When amorphous (SnO2)0.701(Ga2O3)0.162(In2O3)0.136 is calculated with r²SCAN with HSE06's shift (remark: a learned potential made the glass), the refractive index at 633 nm is 2.053. When amorphous Ge5Si20Se75 (at.%) is calculated with r²SCAN+D3 (remark: a learned potential made the glass), the formation energy per atom is -0.253 eV/atom. When amorphous Ge33As12Se55 (at.%) is calculated with r²SCAN+D3 (remark: a learned potential made the glass), the formation energy per atom is -0.123 eV/atom. When amorphous Si0.5Mg0.45B0.05O0.7N0.55 is calculated with r2SCAN meta-GGA (remark: a learned potential made the glass), the static k value is 9.06. When amorphous Al oxynitride with 43% N is calculated with r²SCAN+rVV10 (remark: a learned potential made the glass), the density is 3.116 g/cm^3, the modulus of elasticity in tension is 205 GPa, the average cation coordination number is 4.23, the average bond distance is 1.846 Å and the formation energy per atom is -2.36 eV/atom. We ran r2SCAN meta-GGA on amorphous Si0.42Al0.3B0.28O1.352N0.239 (remark: a learned potential made the glass) and found that its static k value is 4.90. We ran r²SCAN with HSE06's shift on amorphous B53Si26P11Li10 oxide (remark: a learned potential made the glass) and found that its calculated optical band gap E_g from the Tauc plot is 7.69 eV and its refractive index at 633 nm is 1.508. We ran r²SCAN with HSE06's shift on amorphous (ZnO)0.46(SnO2)0.23(GeO2)0.17(WO3)0.14 (remark: a learned potential made the glass) and found that its calculated optical band gap E_g from the Tauc plot is 3.47 eV and its refractive index at 633 nm is 1.978. When amorphous Hf88Te12 oxide is calculated with r2SCAN meta-GGA (remark: a learned potential made the glass), the static k value is 19.0. We ran r²SCAN+rVV10 on amorphous (SiO2)0.9(SrO)0.1 (remark: a learned potential made the glass) and found that its density is 2.450 g/cm^3, its modulus of elasticity in tension is 64.4 GPa, its average cation coordination number is 4.16, its average bond distance is 1.753 Å and its formation energy per atom is -3.00 eV/atom. When amorphous Hf0.77La0.23O1.747N0.092 is calculated with r²SCAN+rVV10 (remark: a learned potential made the glass), the density is 8.568 g/cm^3, the modulus of elasticity in tension is 122 GPa, the average cation coordination number is 6.39, the average bond distance is 2.207 Å and the formation energy per atom is -3.63 eV/atom. When amorphous (SiO2)0.506(Al2O3)0.205(SrO)0.289 is calculated with r²SCAN+rVV10 (remark: a learned potential made the glass), the density is 3.081 g/cm^3, the modulus of elasticity in tension is 73.6 GPa, the average cation coordination number is 4.72, the average bond distance is 2.008 Å and the formation energy per atom is -3.17 eV/atom. When amorphous Si38Se62 (at.%) is calculated with r²SCAN with HSE06's shift (remark: a learned potential made the glass), the refractive index at 1550 nm is 2.162. When amorphous Zr78Al14Mg8 oxide is calculated with r²SCAN with HSE06's shift (remark: a learned potential made the glass), the calculated optical band gap E_g from the Tauc plot is 5.22 eV and the refractive index at 633 nm is 2.091. When amorphous Ge22As7Te71 (at.%) is calculated with r²SCAN+rVV10 (remark: a learned potential made the glass), the density is 5.339 g/cm^3, the modulus of elasticity in tension is 18.6 GPa, the mean number of nearest neighbours is 2.59, the average bond distance is 2.679 Å and the formation energy per atom is 0.0804 eV/atom. We ran r²SCAN+rVV10 on amorphous Ge30Si38Se32 (at.%) (remark: a learned potential made the glass) and found that its density is 3.974 g/cm^3, its modulus of elasticity in tension is 60.5 GPa, its mean number of nearest neighbours is 3.35, its average bond distance is 2.392 Å and its formation energy per atom is -0.0432 eV/atom. We ran a learned potential on amorphous (SiO2)0.758(Y2O3)0.242 and found that its density is 3.441 g/cm^3, its number density is 72.02 atoms/nm³ and its average cation coordination number is 4.994. When amorphous (ZnO)0.693(Ga2O3)0.261(In2O3)0.046 is calculated with r²SCAN with HSE06's shift (remark: a learned potential made the glass), the refractive index at 633 nm is 1.980. We ran r²SCAN with HSE06's shift on amorphous (ZnO)0.73(GeO2)0.148(Al2O3)0.058(WO3)0.063 (remark: a learned potential made the glass) and found that its refractive index at 633 nm is 1.927. We ran r2SCAN meta-GGA on amorphous Si0.71Al0.29O1.129N0.484 (remark: a learned potential made the glass) and found that its static k value is 6.53. We ran r²SCAN with HSE06's shift on amorphous SiO1.455N0.364 (remark: a learned potential made the glass) and found that its calculated optical band gap E_g from the Tauc plot is 5.81 eV and its refractive index at 633 nm is 1.591. When amorphous Si62H24N7O7 at 2.322 g/cm³ is calculated with r²SCAN with HSE06's shift (remark: a learned potential made the glass; this method failed a lab check: refractive index), the refractive index at 633 nm is 3.547. We ran r²SCAN with HSE06's shift on amorphous Si42Te58 (at.%) (remark: a learned potential made the glass; this method failed a lab check: Tauc gap, between like materials) and found that its calculated optical band gap E_g from the Tauc plot is 1.28 eV. When amorphous (TiO2)0.61(HfO2)0.31(PbO)0.08 is calculated with r²SCAN+rVV10 (remark: a learned potential made the glass), the density is 6.227 g/cm^3, the modulus of elasticity in tension is 119 GPa, the average cation coordination number is 6.01, the average bond distance is 2.060 Å and the formation energy per atom is -3.33 eV/atom.